Computed values

formula; space group; system; theory; remark; result
tantalum niobium vanadium nitride Ta2NbVN4; Pmm2; neutral niobium on the vanadium site, simulation box of 32 atoms; DFT-PBEsol; -; density of electronic states g(E) within roughly 0.4 eV on either side of the Fermi level 0.140 states/eV per atom
AuCuSi; F-43m; -; GAM; doubtful; density of electronic states g(E) within roughly 0.4 eV on either side of the Fermi level 0.396 states/eV per atom
intermetallic Sc3ZrCo8; R3m; hafnium replacing scandium (next to 12 Co, 1 Sc and 3 Zr), 1 in every 9 substituted; DFT-r2SCAN; -; density of electronic states g(E) within roughly 0.4 eV on either side of the Fermi level 1.237 states/eV per atom
intermetallic MnIr11Sn12; P-31m; -; MS2; -; "density of electronic states g(E) within roughly 0.4 eV on either side of the Fermi level 0.467 states/eV per atom; DOS spin polarization near EF -9.56 %; largest local spin magnetic moment μ_spin 3.737 μ_B"
Fe2B; I4/mcm; Ga substituting for B, 25% Ga; DFT (LDA); -; "density of electronic states g(E) within roughly 0.4 eV on either side of the Fermi level 0.924 states/eV per atom; DOS spin polarization near EF -11.77 %; M_tot per cell 13.69 μ_B; largest local spin magnetic moment μ_spin 1.704 μ_B"
barium yttrium hafnium oxide Ba2YHfO6; Fm-3m; -; HSE12; doubtful: a missing or small moment may come from starting with too little spin, or none; density of electronic states g(E) within roughly 0.4 eV on either side of the Fermi level 0.532 states/eV per atom
Rb2TcF6; P-3m1; neutral Rb vacancy, 27-atom cell; r²SCAN+D3(BJ); doubtful: the average over energy may be far from the value at the Fermi level itself, and can even change the other way; density of electronic states g(E) within roughly 0.4 eV on either side of the Fermi level 0.962 states/eV per atom
intermetallic Ta6Mo3W2Co; Immm; -; DFT-PBEsol; -; "density of electronic states g(E) within roughly 0.4 eV on either side of the Fermi level 0.644 states/eV per atom; modulus of rigidity (Hill average) 105.0 GPa; polycrystalline Young's modulus (Hill) 276.3 GPa; highest zone-center phonon frequency of the computed cell 242.8 cm^-1; Ta6Mo5Co–Ta6W5Co mixing energy (Immm endmembers as reference) 3.977 meV atom⁻¹; polycrystalline Poisson's ratio ν (Hill average) 0.316"
yttrium platinum palladium germanide Y2Pt3PdGe4; P-4m2; -; OFR2; -; density of electronic states g(E) within roughly 0.4 eV on either side of the Fermi level 0.483 states/eV per atom
Pt5S2Se6Te2; Cm; neutral vacancy on the platinum sublattice (next to 4 Se and 2 Te), simulation box of 30 atoms; DFT (LDA); -; density of electronic states g(E) within roughly 0.4 eV on either side of the Fermi level 0.346 states/eV per atom
intermetallic Sc6CoNiIn4; I4/mmm; -; DFT-r2SCAN; -; "density of electronic states g(E) within roughly 0.4 eV on either side of the Fermi level 0.539 states/eV per atom; DOS spin polarization near EF -16.40 %; largest local spin magnetic moment μ_spin 1.572 μ_B; Sc3CoIn2–Sc3NiIn2 mixing energy (P4/mmm endmembers as reference) 9.625 meV atom⁻¹"
enargite-type Cu3SbS4; -; bismuth replacing sulfur (site 3 of 3), 1 in every 16 substituted; r²SCAN+D4+SOC; -; density of electronic states g(E) within roughly 0.4 eV on either side of the Fermi level 0.404 states/eV per atom